compound; space group; case; functional; remark; result; experimental value
ZnSiN₂; R-3m, No. 166; on the lattice of ZnCN2; r²SCAN; -; "spectral reflectance at 589 nm 50.18 %; n(589 nm) 3.845; optical extinction coefficient at a wavelength of 589 nm 2.720; n(193 nm) 1.752; optical extinction coefficient at a wavelength of 193 nm 1.159"; ZnSiN2 (Pna21): refractive index 2.205 (film, at 676.4 nm, along c, TE max guided mode, assumed to be n_z)
Sc₅Pt₄Li; P4/mmm, No. 123; -2.4% biaxial strain in the (001) plane; LDA (VWN); -; density of states N(E) averaged over approximately E_F ± 0.2 eV 0.857 states/eV per atom; -
RbCd₄P₂As; R-3m, No. 166; -; GGA-PBEsol; -; volume 25.2 A^3/atom; -
AgSnBi; P-43m, No. 215; -; LDA; doubtful: it includes the strain energy of another functional's geometry; configurational energy (F-43m ordering taken as zero) -3.485 meV per atom; -
ordered Cd₀.₅Hg₀.₅Se; I-42d, No. 122; -; PET-MAD-S 1.6 (machine-learned potential); -; volume 29.3 A^3/atom; -
Pb₂SeBr₂; R-3m, No. 166; -2.4% uniaxial strain along [1-100]; r2SCAN+rVV10; -; "harmonic mean of the directional hole effective masses 0.517 m_e; E(ε) − E(0) 2.023 meV per atom; uniaxial stress σ (positive in tension) -0.791 GPa"; -
ordered Rb₁.₅K₀.₅ZnPb; Pm, No. 6; -; GGA-PBEsol; without LO-TO splitting; highest optical phonon frequency at Γ 207 cm^-1; -
CoTi2S4; C2/m; at 2 GPa; PBEsol+DMFT; -; calculated E_g 0.00 eV; -